First-principles data

formula & symmetry & system & theory & CBM effective mass [mₑ] \\
\hline
Sr2Ca2MgCdP4 & Cm, #8 & under uniaxial strain of -1% in the [100] direction & PBEsol & 0.35 \\
IrTe6Br3 & R-3c, #167 & under uniaxial strain of +0.75% in the [0001] direction & r2SCAN+rVV10 & 0.35 \\